| Formula | Space group | System | Theory | Surface formation energy [J m⁻²] |
|---|---|---|---|---|
| gallium aluminum arsenide (GaAl2As3) | P3m1 | (11-20)-oriented surface, thickness t = 6.0 Å | r2SCAN | 0.86 |